Simulation summary

| Formula | Space group | Case | Method | Remark | Specific surface energy [J m-2] | expt. |
|---|---|---|---|---|---|---|
| (110) ZrCu₂Cd surface | Fm3̄m | slab thickness = 9.1 Å | SevenNet-0 (machine-learned potential) | - | 1.26 | - |
| (0001) Y₂O₃ surface | R3̄c | slab thickness = 7.5 Å | PBEsol | - | 1.49 | Y2O3 (cubic, Ia-3): mean surface energy = 1.66 J/m² (surface enthalpy) |
| (001) Pd surface | - | slab thickness = 13.8 Å | EAM (force field) | - | 1.36 | Pd (fcc, Fm-3m): mean surface energy = 2.1 J/m² |
| (112̄0) AgCuAl surface | P3m1 | slab thickness = 4.2 Å | EAM (force field) | - | 1.35 | - |
| (101̄0) 4H-Ag surface | - | slab thickness = 9.9 Å | SCC-DFTB (tight binding) | - | 1.12 | Ag (Fm-3m): mean surface energy = 1.14 J/m² |
| (100) PtGe₂ surface | Pnnm | slab thickness = 14.6 Å | CHGNet 0.3.0 (machine-learned potential) | - | 0.81 | - |
| (100) LaRhGe₃ surface | I4mm | slab thickness = 6.6 Å | PBEsol | - | 1.13 | - |
| (110) Ti₂ZrCN₂ surface | I4mm | slab thickness = 6.5 Å | PET-OMat-S (machine-learned potential) | - | 1.22 | - |
| L10 NiPt | P4/mmm | (110) surface, 11.4 Å film | PBEsol | - | 2.45 | - |
| (100) ZrTiO₄ surface | Pmma | slab thickness = 7.8 Å | PBEsol | - | 0.76 | - |
| CsCd4As3 | R-3m | (11-20) surface, 4.5 Å film | PET-OMAD-S (machine-learned potential) | - | 0.36 | - |
| hydrophilite (CaCl₂) | - | (010) facet, slab thickness = 9.6 Å | MACE-MPA-0+D3(BJ) (machine-learned potential) | - | 0.40 | - |
| (112̄0) ZnSiSb₂ surface | R3m | slab thickness = 4.3 Å | r²SCAN+SOC | doubtful: it includes the strain energy of another functional's geometry | 0.41 | - |
| Mg3Zn2O5 | C2/m | (100) surface, 12.8 Å film | rigid-ion Morse (force field) | - | 2.77 | - |
| (110) PbSnS₂ surface | Pmc2₁ | slab thickness = 14.8 Å | LDA | doubtful: it includes the strain energy of another functional's geometry | 0.35 | - |
| (001) ZrNb surface | P2₁/m | slab thickness = 5.7 Å | PBE | doubtful: it includes the strain energy of another functional's geometry | 1.68 | - |
| (0001) α-quartz SiO₂ surface | P3₂21 | slab thickness = 5.5 Å | non-SCC DFTB (tight binding) | - | 1.60 | SiO2 (quartz, P3121): mean surface energy = 0.78 J/m² (powder) |
| (110) PtPdGeSi surface | Pmc2₁ | slab thickness = 9.3 Å | r²SCAN | doubtful: it includes the strain energy of another functional's geometry | 1.05 | - |
| WCr2Si6 | C222 | (001) surface, 19.2 Å film | PBE | doubtful: it includes the strain energy of another functional's geometry | 1.86 | - |
| (001) MnP-type NiSi surface | - | slab thickness = 11.0 Å | PET-OMat-S (machine-learned potential) | - | 1.81 | - |
| (100) rutile TiO₂ surface | P4₂/mnm | slab thickness = 4.6 Å | LDA | doubtful: it includes the strain energy of another functional's geometry | 1.06 | TiO2 (rutile, P42/mnm): mean surface energy = 2.2 J/m² (surface enthalpy) |
| (010) In₂AlP₂As surface | Cm | slab thickness = 6.2 Å | r²SCAN | - | 0.80 | - |
| (0001) TiW₂ surface | P3̄m1 | slab thickness = 16.5 Å | PET-MAD-S 1.6 (machine-learned potential) | - | 4.04 | - |
| (100) Bi₂O₂Se surface | I4/mmm | slab thickness = 5.8 Å | PW91 | doubtful: it includes the strain energy of another functional's geometry | 0.70 | - |